{"formula": "F occupying the oxygen site in a-InGaZnO₄", "case": "at an O site originally bonded to Ga at 1.83 Å, Ga at 1.85 Å, Zn at 1.96 Å", "xc": "HISS", "remark": "a learned potential made the glass; not checked against measurements; one site in one model", "energy change on filling the oxygen vacancy from ½F₂ (charge 0 before and +1 after, Fermi level at the conduction band edge, negative if favourable) [eV]": -4.20, "energy change on filling the oxygen vacancy from ½F₂ (charge +2 before and +1 after, Fermi level at the conduction band edge, negative if favourable) [eV]": -4.79}